Relaxed structures from a DFT study of the reaction O-AlMe(OiPr)* + H2O2 → O-Al(OMe)(OiPr)* + H2O (oxidant's insertion; following O-H* + AlMe2(OiPr) → O-AlMe(OiPr)* + CH4; the grafted Al is bonded to one O and one OH of the surface) on α-cristobalite SiO2(101) with 4.9 single silanols per nm²

They can include metastable forms, forms that only their symmetry keeps from distorting, and reference structures, such as a clean host or a free molecule. Many lattices were held, and may come from another functional. Learned potentials proposed many of the starting structures, and made any amorphous part.

A slab (1 Al, 4 C, 27 H, 67 O and 32 Si atoms), relaxed in r2SCAN+rVV10 with the first 40 atoms held:
131
Lattice="12.8567 0 0 -2.0524 12.6918 0 0 0 25" pbc="T T F"
H 7.08 2.814 6
H 3.353 5.987 6
H -0.375 9.16 6
H 8.755 12.333 6
H 1.73 0.184 6.474
H 10.859 3.357 6.474
H 7.132 6.53 6.474
H 3.405 9.703 6.474
O 5.86 1.102 7.332
O 2.133 4.275 7.332
O 11.262 7.448 7.332
O 7.535 10.621 7.332
Si 6.589 2.542 7.355
Si 2.862 5.715 7.355
Si -0.866 8.888 7.355
Si 8.264 12.061 7.355
Si 2.254 0.294 7.843
O 9.266 0.518 7.774
Si 11.383 3.467 7.843
O 5.539 3.691 7.774
Si 7.656 6.64 7.843
O 1.812 6.864 7.774
Si 3.929 9.813 7.843
O 10.942 10.037 7.774
O 0 2.816 7.898
O 9.129 5.989 7.898
O 5.402 9.162 7.898
O 1.675 12.335 7.898
Si 5.232 0.017 8.345
O 2.383 1.84 8.29
Si 1.505 3.19 8.345
O 11.512 5.013 8.29
Si 10.634 6.363 8.345
O 7.785 8.186 8.29
Si 6.907 9.536 8.345
O 4.058 11.358 8.29
O 7.806 2.577 8.414
O 4.078 5.75 8.414
O 0.351 8.923 8.414
O 9.48 12.096 8.414
Si 5.382 4.897 8.85
Si 9.098 1.717 8.852
O 10.407 2.666 8.869
O 6.682 5.852 8.864
Si 1.65 8.065 8.855
O 2.955 9.018 8.866
Si 10.782 11.24 8.861
O -0.772 12.194 8.864
O 5.232 0.671 9.819
O 1.545 3.791 9.844
O 10.652 6.992 9.83
O 6.961 10.189 9.815
O 8.831 1.138 10.341
O 5.21 4.35 10.358
O 1.45 7.485 10.35
O 10.601 10.7 10.376
O 0.061 2.13 11.248
O 5.489 8.477 11.158
Si 6.277 9.888 11.232
O 1.729 11.688 11.224
Si 4.551 0.419 11.256
Si 0.871 3.534 11.287
O 9.258 5.276 11.256
Si 10.007 6.716 11.279
O 3.576 1.637 11.639
O -0.138 4.762 11.591
O 8.965 7.903 11.627
O 5.219 11.069 11.557
Si 9.366 1.291 11.861
Si 5.679 4.564 11.892
Si 1.922 7.698 11.887
Si 11.062 10.878 11.925
O 10.834 0.656 11.977
O 3.409 7.103 12.112
O 7.144 3.942 12.153
O -0.318 10.286 12.174
O 5.761 0.422 12.347
O 9.472 2.838 12.302
O 5.798 6.126 12.304
Si 4.949 7.495 12.34
O 2.037 9.262 12.26
Si 12.336 1.114 12.38
O 2 3.541 12.449
Si 8.704 4.258 12.4
O 11.176 6.753 12.395
O 7.413 9.911 12.379
Si 1.239 10.667 12.406
O -1.713 12.431 12.382
Si -0.367 5.871 12.749
Si 4.995 12.218 12.655
O 8.35 0.451 12.831
Si 3.371 2.755 12.809
O 4.61 3.799 12.818
O 0.897 6.882 12.838
Si 8.737 9.05 12.752
O 10.006 10.045 12.832
O 12.382 1.876 13.801
O 5.165 8.299 13.757
O 1.574 11.358 13.807
O 8.95 4.938 13.86
H 6.048 8.203 14.146
H 4.856 10.45 14.087
O 4.554 11.381 14.055
H -0.432 4.199 14.235
H 9.863 4.909 14.184
O -0.715 5.121 14.152
O 8.354 8.358 14.176
O 3.225 2.088 14.266
H 8.752 7.504 14.381
H 0.062 1.469 14.538
H 3.972 1.484 14.646
H 6.119 2.876 14.742
H -0.119 12.261 14.739
H 7.424 1.706 15.022
Al 2.831 11.579 15.006
O 4.951 0.596 15.33
H 1.962 1.591 15.274
C 6.644 2.301 15.508
O 1.189 1.095 15.649
O -0.357 12.427 15.669
H 2.898 9.176 15.822
H 7.133 3.004 16.189
C 5.681 1.404 16.266
C 2.968 10.155 16.311
H 4.938 2.031 16.779
H 5.088 12.6 16.815
H 3.897 10.163 16.89
H 2.142 10.202 17.029
C 6.391 0.547 17.295
H 3.633 12.604 17.837
H 6.909 1.179 18.021

A slab (1 Al, 4 C, 27 H, 67 O and 32 Si atoms), relaxed in r2SCAN+rVV10 with the first 40 atoms held:
131
Lattice="12.8567 0 0 -2.0524 12.6918 0 0 0 25" pbc="T T F"
H 7.08 2.814 6
H 3.353 5.987 6
H -0.375 9.16 6
H 8.755 12.333 6
H 1.73 0.184 6.474
H 10.859 3.357 6.474
H 7.132 6.53 6.474
H 3.405 9.703 6.474
O 5.86 1.102 7.332
O 2.133 4.275 7.332
O 11.262 7.448 7.332
O 7.535 10.621 7.332
Si 6.589 2.542 7.355
Si 2.862 5.715 7.355
Si -0.866 8.888 7.355
Si 8.264 12.061 7.355
Si 2.254 0.294 7.843
O 9.266 0.518 7.774
Si 11.383 3.467 7.843
O 5.539 3.691 7.774
Si 7.656 6.64 7.843
O 1.812 6.864 7.774
Si 3.929 9.813 7.843
O 10.942 10.037 7.774
O 0 2.816 7.898
O 9.129 5.989 7.898
O 5.402 9.162 7.898
O 1.675 12.335 7.898
Si 5.232 0.017 8.345
O 2.383 1.84 8.29
Si 1.505 3.19 8.345
O 11.512 5.013 8.29
Si 10.634 6.363 8.345
O 7.785 8.186 8.29
Si 6.907 9.536 8.345
O 4.058 11.358 8.29
O 7.806 2.577 8.414
O 4.078 5.75 8.414
O 0.351 8.923 8.414
O 9.48 12.096 8.414
Si 1.653 8.065 8.848
Si 9.106 1.717 8.856
O 10.406 2.676 8.867
Si 5.378 4.894 8.854
O 6.682 5.848 8.865
O 2.955 9.023 8.865
Si 10.783 11.237 8.852
O -0.776 12.198 8.864
O 5.228 0.683 9.814
O 1.501 3.839 9.825
O 10.623 6.998 9.829
O 6.948 10.199 9.814
O 1.477 7.461 10.334
O 10.617 10.636 10.344
O 8.93 1.121 10.354
O 5.182 4.335 10.355
O 5.528 8.503 11.212
O 1.711 11.736 11.236
Si 4.543 0.458 11.257
O 0.049 2.198 11.264
Si 0.847 3.608 11.28
O 9.218 5.357 11.332
Si 9.977 6.786 11.289
Si 6.293 9.925 11.252
O 3.567 1.681 11.625
O -0.168 4.821 11.636
O 8.961 7.995 11.63
O 5.237 11.108 11.589
Si 9.418 1.336 11.888
Si 5.666 4.537 11.888
Si 1.984 7.722 11.851
Si -1.735 10.87 11.867
O 7.13 3.893 12.105
O 3.454 7.106 12.106
O 10.883 0.731 12.163
O 2.109 9.292 12.16
O -0.278 10.248 12.159
O -1.636 12.442 12.198
O 5.76 0.463 12.339
O 9.506 2.9 12.255
O 5.826 6.101 12.277
Si 12.438 1.118 12.388
O 2.006 3.641 12.401
Si 8.665 4.272 12.411
O 11.18 6.859 12.374
Si 4.997 7.48 12.362
O 7.444 9.991 12.385
Si 1.277 10.665 12.394
Si -0.358 5.997 12.731
Si 5.008 12.285 12.659
O 8.357 0.527 12.832
Si 3.328 2.788 12.802
O 4.602 3.794 12.843
O 0.939 6.949 12.817
Si 8.761 9.13 12.778
O 10.08 10.08 12.837
O 5.219 8.219 13.806
O 1.622 11.275 13.817
O -0.163 1.739 13.866
O 8.819 4.853 13.917
O 4.583 11.512 14.099
H 0.756 1.724 14.18
O 2.99 2.123 14.222
O -0.739 5.38 14.204
H 6.089 8.093 14.212
O 8.435 8.499 14.225
H 11.406 8.957 14.195
H 4.981 10.635 14.237
H 9.717 4.876 14.269
H -0.18 4.683 14.566
H 3.682 1.546 14.681
H 6.843 2.177 14.651
H 9.178 8.096 14.724
O -1.069 8.582 15.009
Al 2.825 11.62 15.01
H 11.199 6.793 15.154
O 4.798 0.634 15.335
H 5.566 3.226 15.284
O 10.762 7.63 15.404
C 6.323 2.488 15.562
H 3.383 9.345 16.046
H 7.05 2.972 16.22
C 5.675 1.302 16.254
C 3.111 10.334 16.433
H 6.466 0.596 16.554
H 2.195 10.193 17.016
H 3.896 10.633 17.137
H 4.084 2.392 17.202
C 4.891 1.71 17.486
H 4.45 0.835 17.97
H 5.536 2.218 18.209

A slab (1 Al, 4 C, 27 H, 67 O and 32 Si atoms), relaxed in r2SCAN+rVV10 with the first 40 atoms held:
131
Lattice="12.8567 0 0 -2.0524 12.6918 0 0 0 25" pbc="T T F"
H 7.08 2.814 6
H 3.353 5.987 6
H -0.375 9.16 6
H 8.755 12.333 6
H 1.73 0.184 6.474
H 10.859 3.357 6.474
H 7.132 6.53 6.474
H 3.405 9.703 6.474
O 5.86 1.102 7.332
O 2.133 4.275 7.332
O 11.262 7.448 7.332
O 7.535 10.621 7.332
Si 6.589 2.542 7.355
Si 2.862 5.715 7.355
Si -0.866 8.888 7.355
Si 8.264 12.061 7.355
Si 2.254 0.294 7.843
O 9.266 0.518 7.774
Si 11.383 3.467 7.843
O 5.539 3.691 7.774
Si 7.656 6.64 7.843
O 1.812 6.864 7.774
Si 3.929 9.813 7.843
O 10.942 10.037 7.774
O 0 2.816 7.898
O 9.129 5.989 7.898
O 5.402 9.162 7.898
O 1.675 12.335 7.898
Si 5.232 0.017 8.345
O 2.383 1.84 8.29
Si 1.505 3.19 8.345
O 11.512 5.013 8.29
Si 10.634 6.363 8.345
O 7.785 8.186 8.29
Si 6.907 9.536 8.345
O 4.058 11.358 8.29
O 7.806 2.577 8.414
O 4.078 5.75 8.414
O 0.351 8.923 8.414
O 9.48 12.096 8.414
Si 9.098 1.716 8.849
O 10.408 2.665 8.871
Si 5.383 4.897 8.851
O 6.683 5.854 8.865
Si 1.651 8.065 8.851
O 2.955 9.021 8.866
Si 10.782 11.238 8.862
O -0.775 12.197 8.864
O 5.242 0.67 9.819
O 10.653 7.009 9.82
O 6.965 10.199 9.812
O 1.505 3.785 9.853
O 8.813 1.132 10.33
O 1.47 7.464 10.339
O 5.226 4.351 10.364
O 10.619 10.672 10.368
O 5.492 8.503 11.163
Si 6.284 9.911 11.232
Si 4.555 0.45 11.258
Si 0.871 3.585 11.329
O 9.276 5.299 11.258
Si 10.008 6.746 11.269
O 1.692 11.748 11.252
O 0.075 2.18 11.385
O 3.613 1.702 11.618
O 8.954 7.927 11.608
O 5.228 11.094 11.56
O -0.114 4.826 11.655
Si 9.38 1.293 11.836
O 10.835 0.627 11.915
Si 5.718 4.582 11.891
Si 1.953 7.727 11.864
Si 11.083 10.875 11.915
O 3.43 7.114 12.121
O 7.179 3.957 12.161
O 2.084 9.301 12.167
O -0.302 10.275 12.186
O 9.507 2.842 12.257
O 5.832 6.148 12.284
Si 4.971 7.508 12.34
O -1.697 12.434 12.324
O 5.761 0.438 12.355
Si 12.31 1.084 12.417
Si 8.745 4.26 12.394
O 11.174 6.814 12.382
O 7.417 9.935 12.382
Si 1.253 10.675 12.408
O 2.044 3.614 12.45
Si 5.008 12.25 12.65
Si 8.744 9.07 12.74
O 8.358 0.486 12.83
Si 3.404 2.808 12.79
O 4.655 3.833 12.84
Si -0.358 5.971 12.783
O 0.917 6.97 12.847
O 10.018 10.054 12.828
O 5.199 8.29 13.768
O 1.634 11.276 13.831
O 12.136 1.658 13.902
O 9.013 4.909 13.863
H 6.097 8.206 14.127
H 4.93 10.512 14.121
O 4.594 11.428 14.071
O 3.222 2.122 14.24
H 9.935 4.885 14.168
O -0.738 5.336 14.222
O 8.363 8.372 14.165
H 8.799 7.54 14.381
H -0.017 2.013 14.485
H 3.937 1.505 14.657
H -0.073 4.816 14.717
H 7.249 1.822 14.836
Al 2.871 11.585 14.996
H 5.979 3.039 15.051
H 1.993 2.387 15.154
O 4.905 0.606 15.333
C 6.601 2.305 15.572
O 1.134 2.593 15.644
O 1.198 4.045 15.645
H 3.359 9.316 16.057
C 5.729 1.29 16.29
H 7.24 2.838 16.282
C 3.112 10.313 16.44
H 1.207 4.222 16.596
H 6.374 0.545 16.782
H 4.197 2.688 16.867
H 2.193 10.202 17.026
H 3.906 10.593 17.141
C 4.839 1.936 17.337
H 4.203 1.189 17.818
H 5.44 2.429 18.105

A slab (1 Al, 4 C, 25 H, 66 O and 32 Si atoms), relaxed in r2SCAN+rVV10 with the first 40 atoms held:
128
Lattice="12.8567 0 0 -2.0524 12.6918 0 0 0 25" pbc="T T F"
H 7.08 2.814 6
H 3.353 5.987 6
H -0.375 9.16 6
H 8.755 12.333 6
H 1.73 0.184 6.474
H 10.859 3.357 6.474
H 7.132 6.53 6.474
H 3.405 9.703 6.474
O 5.86 1.102 7.332
O 2.133 4.275 7.332
O 11.262 7.448 7.332
O 7.535 10.621 7.332
Si 6.589 2.542 7.355
Si 2.862 5.715 7.355
Si -0.866 8.888 7.355
Si 8.264 12.061 7.355
Si 2.254 0.294 7.843
O 9.266 0.518 7.774
Si 11.383 3.467 7.843
O 5.539 3.691 7.774
Si 7.656 6.64 7.843
O 1.812 6.864 7.774
Si 3.929 9.813 7.843
O 10.942 10.037 7.774
O 0 2.816 7.898
O 9.129 5.989 7.898
O 5.402 9.162 7.898
O 1.675 12.335 7.898
Si 5.232 0.017 8.345
O 2.383 1.84 8.29
Si 1.505 3.19 8.345
O 11.512 5.013 8.29
Si 10.634 6.363 8.345
O 7.785 8.186 8.29
Si 6.907 9.536 8.345
O 4.058 11.358 8.29
O 7.806 2.577 8.414
O 4.078 5.75 8.414
O 0.351 8.923 8.414
O 9.48 12.096 8.414
Si 9.107 1.719 8.855
O 10.408 2.675 8.867
Si 5.378 4.894 8.855
O 6.681 5.849 8.864
Si 1.651 8.063 8.852
O 2.954 9.02 8.865
Si 10.782 11.237 8.856
O -0.775 12.196 8.865
O 5.225 0.68 9.815
O 1.522 3.837 9.82
O 10.65 7.003 9.825
O 6.926 10.186 9.822
O 1.458 7.462 10.338
O 8.928 1.145 10.361
O 5.192 4.333 10.359
O 10.595 10.653 10.35
O 0.056 2.19 11.244
O 9.182 5.35 11.247
O 5.458 8.517 11.219
O 1.7 11.73 11.229
Si 4.525 0.457 11.251
Si 0.844 3.608 11.261
Si 9.971 6.767 11.264
Si 6.255 9.923 11.257
O 3.545 1.68 11.611
O -0.178 4.823 11.574
O 8.954 7.981 11.587
O 5.222 11.127 11.597
Si 9.405 1.367 11.896
Si 5.646 4.551 11.9
Si 1.921 7.712 11.871
Si 11.074 10.872 11.887
O 3.393 7.1 12.14
O -0.317 10.26 12.148
O 10.871 0.772 12.18
O 7.117 3.94 12.165
O 2.053 9.283 12.185
O -1.673 12.443 12.237
O 5.735 0.478 12.344
O 9.482 2.929 12.281
O 5.775 6.119 12.28
Si 12.431 1.139 12.39
O 1.992 3.648 12.395
Si 8.664 4.318 12.393
O 11.125 6.793 12.398
Si 4.934 7.492 12.374
O 7.404 9.962 12.393
Si 1.234 10.669 12.387
Si -0.401 5.934 12.735
Si 8.735 9.1 12.742
Si 4.994 12.31 12.658
O 8.343 0.549 12.83
Si 3.307 2.784 12.791
O 4.589 3.781 12.845
O 0.863 6.94 12.826
O 10.002 10.098 12.828
O -0.156 1.807 13.85
O 5.162 8.224 13.817
O 1.578 11.3 13.803
O 8.908 5.002 13.853
O -0.748 5.202 14.149
O 4.555 11.574 14.11
H 0.762 1.769 14.166
O 2.955 2.106 14.203
H 9.82 4.966 14.177
H 6.058 8.157 14.177
O 8.379 8.377 14.157
H -0.322 4.356 14.333
H 8.764 7.509 14.327
H 4.942 10.707 14.327
H 3.611 1.491 14.66
H 6.167 2.634 14.66
Al 2.807 11.636 14.962
H 7.315 1.413 15.252
O 4.687 0.598 15.42
H 1.703 8.978 15.504
C 6.549 2.135 15.554
H 3.278 8.326 15.993
O 3.151 10.383 16.057
H 7.032 2.888 16.183
C 2.547 9.116 16.195
C 5.427 1.444 16.31
H 4.718 2.206 16.662
H 2.172 8.987 17.217
H 4.595 12.578 17.179
C 5.938 0.656 17.5
H 5.117 0.16 18.023
H 6.452 1.315 18.204

A slab (1 Al, 4 C, 25 H, 66 O and 32 Si atoms), relaxed in r2SCAN+rVV10 with the first 40 atoms held:
128
Lattice="12.8567 0 0 -2.0524 12.6918 0 0 0 25" pbc="T T F"
H 7.08 2.814 6
H 3.353 5.987 6
H -0.375 9.16 6
H 8.755 12.333 6
H 1.73 0.184 6.474
H 10.859 3.357 6.474
H 7.132 6.53 6.474
H 3.405 9.703 6.474
O 5.86 1.102 7.332
O 2.133 4.275 7.332
O 11.262 7.448 7.332
O 7.535 10.621 7.332
Si 6.589 2.542 7.355
Si 2.862 5.715 7.355
Si -0.866 8.888 7.355
Si 8.264 12.061 7.355
Si 2.254 0.294 7.843
O 9.266 0.518 7.774
Si 11.383 3.467 7.843
O 5.539 3.691 7.774
Si 7.656 6.64 7.843
O 1.812 6.864 7.774
Si 3.929 9.813 7.843
O 10.942 10.037 7.774
O 0 2.816 7.898
O 9.129 5.989 7.898
O 5.402 9.162 7.898
O 1.675 12.335 7.898
Si 5.232 0.017 8.345
O 2.383 1.84 8.29
Si 1.505 3.19 8.345
O 11.512 5.013 8.29
Si 10.634 6.363 8.345
O 7.785 8.186 8.29
Si 6.907 9.536 8.345
O 4.058 11.358 8.29
O 7.806 2.577 8.414
O 4.078 5.75 8.414
O 0.351 8.923 8.414
O 9.48 12.096 8.414
Si 9.107 1.72 8.854
O 10.408 2.676 8.867
Si 5.378 4.893 8.855
O 6.681 5.849 8.864
Si 1.65 8.063 8.852
O 2.954 9.02 8.866
Si 10.782 11.237 8.856
O -0.776 12.196 8.864
O 5.224 0.68 9.816
O 1.522 3.842 9.817
O 10.65 7.004 9.824
O 6.923 10.186 9.823
O 1.456 7.462 10.338
O 8.929 1.146 10.361
O 5.193 4.332 10.36
O 10.602 10.653 10.352
O 0.058 2.195 11.241
O 9.177 5.358 11.248
O 5.456 8.522 11.227
O 1.703 11.733 11.24
Si 4.525 0.461 11.252
Si 0.843 3.615 11.258
Si 9.971 6.773 11.263
Si 6.254 9.927 11.261
O 3.544 1.684 11.61
O -0.181 4.828 11.57
O 8.956 7.989 11.586
O 5.224 11.133 11.604
Si 9.409 1.374 11.895
Si 5.647 4.552 11.901
Si 1.921 7.711 11.87
Si 11.079 10.877 11.889
O 3.391 7.098 12.137
O 10.874 0.778 12.18
O 7.117 3.94 12.166
O 2.053 9.282 12.187
O -0.314 10.268 12.162
O -1.671 12.45 12.234
O 5.738 0.487 12.343
O 9.487 2.936 12.275
O 5.775 6.12 12.276
Si 12.434 1.145 12.389
O 1.994 3.659 12.389
Si 8.664 4.322 12.392
O 11.123 6.797 12.399
Si 4.932 7.492 12.376
O 7.406 9.966 12.395
Si 1.24 10.67 12.397
Si -0.402 5.936 12.734
Si 8.737 9.106 12.742
Si 4.997 12.321 12.66
O 8.346 0.56 12.831
Si 3.305 2.79 12.788
O 4.591 3.781 12.848
O 0.863 6.941 12.826
O 10.003 10.105 12.83
O -0.152 1.813 13.848
O 5.152 8.214 13.824
O 1.595 11.294 13.815
O 8.909 5.003 13.854
O -0.75 5.201 14.146
O 4.559 11.599 14.118
H 0.768 1.78 14.16
O 2.941 2.112 14.197
H 9.823 4.967 14.176
H 6.047 8.148 14.188
O 8.384 8.382 14.158
H -0.326 4.353 14.327
H 8.774 7.516 14.328
H 4.961 10.747 14.362
H 6.27 2.572 14.641
H 3.599 1.501 14.659
Al 2.814 11.665 14.973
H 2.32 8.71 15.324
O 4.678 0.629 15.416
H 7.341 1.346 15.356
C 6.587 2.108 15.578
O 3.182 10.448 16.102
H 7.06 2.876 16.196
C 5.401 1.493 16.303
C 2.599 9.177 16.279
H 4.702 2.296 16.577
H 3.316 8.515 16.776
H 1.7 9.235 16.904
H 4.454 12.626 17.313
C 5.815 0.749 17.558
H 4.946 0.314 18.057
H 6.318 1.424 18.256

A slab (1 Al, 4 C, 25 H, 66 O and 32 Si atoms), relaxed in r2SCAN+rVV10 with the first 40 atoms held:
128
Lattice="12.8567 0 0 -2.0524 12.6918 0 0 0 25" pbc="T T F"
H 7.08 2.814 6
H 3.353 5.987 6
H -0.375 9.16 6
H 8.755 12.333 6
H 1.73 0.184 6.474
H 10.859 3.357 6.474
H 7.132 6.53 6.474
H 3.405 9.703 6.474
O 5.86 1.102 7.332
O 2.133 4.275 7.332
O 11.262 7.448 7.332
O 7.535 10.621 7.332
Si 6.589 2.542 7.355
Si 2.862 5.715 7.355
Si -0.866 8.888 7.355
Si 8.264 12.061 7.355
Si 2.254 0.294 7.843
O 9.266 0.518 7.774
Si 11.383 3.467 7.843
O 5.539 3.691 7.774
Si 7.656 6.64 7.843
O 1.812 6.864 7.774
Si 3.929 9.813 7.843
O 10.942 10.037 7.774
O 0 2.816 7.898
O 9.129 5.989 7.898
O 5.402 9.162 7.898
O 1.675 12.335 7.898
Si 5.232 0.017 8.345
O 2.383 1.84 8.29
Si 1.505 3.19 8.345
O 11.512 5.013 8.29
Si 10.634 6.363 8.345
O 7.785 8.186 8.29
Si 6.907 9.536 8.345
O 4.058 11.358 8.29
O 7.806 2.577 8.414
O 4.078 5.75 8.414
O 0.351 8.923 8.414
O 9.48 12.096 8.414
Si 9.107 1.719 8.855
O 10.408 2.675 8.867
Si 5.378 4.894 8.856
O 6.681 5.849 8.864
Si 1.651 8.064 8.852
O 2.954 9.02 8.865
Si 10.782 11.237 8.856
O -0.776 12.196 8.864
O 5.225 0.679 9.815
O 1.519 3.838 9.82
O 10.648 7.006 9.824
O 6.933 10.186 9.821
O 1.457 7.47 10.341
O 8.925 1.147 10.362
O 5.192 4.339 10.363
O 10.6 10.652 10.352
Si 4.518 0.465 11.247
O 0.04 2.201 11.245
O 9.174 5.36 11.247
O 5.451 8.527 11.219
O 1.689 11.74 11.235
Si 0.837 3.614 11.26
Si 9.966 6.775 11.263
Si 6.252 9.931 11.252
O 3.544 1.695 11.595
O -0.179 4.835 11.569
O 8.951 7.991 11.585
O 5.224 11.144 11.575
Si 9.396 1.374 11.899
Si 5.64 4.559 11.906
Si 1.915 7.724 11.875
Si 11.07 10.88 11.89
O 3.386 7.113 12.145
O 10.86 0.778 12.189
O 7.111 3.951 12.174
O 2.045 9.295 12.193
O -0.322 10.274 12.169
O -1.682 12.454 12.23
O 5.727 0.485 12.342
O 9.475 2.937 12.277
O 5.766 6.128 12.285
Si 12.421 1.147 12.391
O 1.984 3.65 12.395
Si 8.66 4.327 12.394
O 11.119 6.8 12.398
Si 4.928 7.504 12.375
O 7.397 9.969 12.394
Si 1.23 10.682 12.399
Si 4.986 12.315 12.648
Si -0.405 5.942 12.733
Si 8.728 9.108 12.741
O 8.328 0.562 12.833
Si 3.303 2.788 12.784
O 4.582 3.788 12.85
O 0.857 6.95 12.828
O 9.993 10.109 12.829
O 5.157 8.243 13.817
O 1.585 11.317 13.812
O -0.16 1.811 13.851
O 8.91 5.01 13.853
O -0.753 5.206 14.145
O 4.538 11.551 14.08
H 0.76 1.768 14.163
O 2.946 2.09 14.185
H 9.825 4.975 14.174
H 6.053 8.171 14.179
O 8.371 8.383 14.155
H -0.327 4.359 14.327
H 8.76 7.518 14.327
H 4.921 10.679 14.282
H 3.631 1.541 14.675
Al 2.814 11.676 14.964
O 4.754 0.647 15.427
H 7.275 1.573 15.473
H 1.766 9.009 15.579
H 5.323 3.253 15.654
O 3.143 10.484 16.128
H 3.324 8.431 16.198
C 2.564 9.212 16.308
H 7.219 0.077 16.436
C 6.923 1.129 16.41
C 5.417 1.286 16.532
C 5.009 2.746 16.572
H 3.927 2.851 16.669
H 7.427 1.635 17.238
H 2.132 9.132 17.313
H 5.483 3.247 17.42
H 5.082 0.793 17.456

A slab (1 Al, 4 C, 25 H, 66 O and 32 Si atoms), relaxed in r2SCAN+rVV10 with the first 40 atoms held:
128
Lattice="12.8567 0 0 -2.0524 12.6918 0 0 0 25" pbc="T T F"
H 7.08 2.814 6
H 3.353 5.987 6
H -0.375 9.16 6
H 8.755 12.333 6
H 1.73 0.184 6.474
H 10.859 3.357 6.474
H 7.132 6.53 6.474
H 3.405 9.703 6.474
O 5.86 1.102 7.332
O 2.133 4.275 7.332
O 11.262 7.448 7.332
O 7.535 10.621 7.332
Si 6.589 2.542 7.355
Si 2.862 5.715 7.355
Si -0.866 8.888 7.355
Si 8.264 12.061 7.355
Si 2.254 0.294 7.843
O 9.266 0.518 7.774
Si 11.383 3.467 7.843
O 5.539 3.691 7.774
Si 7.656 6.64 7.843
O 1.812 6.864 7.774
Si 3.929 9.813 7.843
O 10.942 10.037 7.774
O 0 2.816 7.898
O 9.129 5.989 7.898
O 5.402 9.162 7.898
O 1.675 12.335 7.898
Si 5.232 0.017 8.345
O 2.383 1.84 8.29
Si 1.505 3.19 8.345
O 11.512 5.013 8.29
Si 10.634 6.363 8.345
O 7.785 8.186 8.29
Si 6.907 9.536 8.345
O 4.058 11.358 8.29
O 7.806 2.577 8.414
O 4.078 5.75 8.414
O 0.351 8.923 8.414
O 9.48 12.096 8.414
Si 9.108 1.72 8.853
O 10.407 2.676 8.867
Si 5.379 4.893 8.854
O 6.68 5.851 8.865
Si 1.651 8.064 8.851
O 2.954 9.022 8.866
Si 10.783 11.237 8.855
O -0.776 12.197 8.865
O 5.222 0.682 9.815
O 1.519 3.843 9.818
O 10.647 7.005 9.826
O 6.922 10.187 9.823
O 1.461 7.461 10.336
O 10.603 10.648 10.348
O 8.933 1.14 10.358
O 5.197 4.325 10.356
O 5.447 8.54 11.238
O 1.691 11.751 11.246
Si 4.52 0.475 11.252
O 0.04 2.218 11.251
Si 0.837 3.63 11.259
O 9.161 5.381 11.262
Si 9.965 6.789 11.267
Si 6.251 9.941 11.262
O 3.545 1.702 11.608
O -0.176 4.854 11.567
O 8.962 8.015 11.587
O 5.228 11.155 11.6
Si 9.412 1.382 11.889
Si 5.65 4.557 11.896
Si 1.925 7.723 11.867
Si 11.081 10.887 11.882
O 3.392 7.104 12.146
O 10.872 0.78 12.19
O 9.494 2.948 12.249
O 7.116 3.94 12.175
O 2.059 9.296 12.167
O -0.316 10.272 12.164
O -1.663 12.463 12.205
O 5.731 0.497 12.344
O 5.781 6.128 12.253
Si 12.433 1.151 12.39
O 1.986 3.669 12.392
Si 8.663 4.327 12.396
O 11.118 6.812 12.403
Si 4.934 7.495 12.379
O 7.401 9.983 12.398
Si 1.238 10.675 12.394
Si -0.401 5.959 12.733
Si 8.738 9.131 12.743
Si 4.997 12.341 12.657
O 8.341 0.586 12.832
Si 3.303 2.807 12.788
O 4.583 3.805 12.845
O 0.86 6.967 12.827
O 10.002 10.133 12.831
O 5.162 8.191 13.837
O 1.59 11.283 13.82
O -0.144 1.792 13.857
O 8.914 4.978 13.868
O -0.745 5.227 14.148
O 4.564 11.629 14.121
H 0.78 1.77 14.159
O 2.947 2.133 14.201
H 9.831 4.947 14.181
H 6.063 8.135 14.187
O 8.382 8.415 14.162
H -0.275 4.413 14.361
H 8.836 7.595 14.383
H 4.996 10.805 14.403
H 3.619 1.551 14.68
H 7.048 1.839 14.947
Al 2.818 11.671 14.959
H 5.779 3.063 15.123
O 4.693 0.636 15.408
C 6.388 2.334 15.665
H 1.65 9.136 15.943
H 3.268 8.435 16.133
O 3.227 10.497 16.115
C 5.496 1.331 16.376
H 7.014 2.873 16.383
C 2.622 9.266 16.438
H 6.124 0.592 16.898
H 3.935 2.722 16.882
C 4.578 1.993 17.385
H 2.463 9.198 17.52
H 3.943 1.25 17.873
H 5.157 2.513 18.152
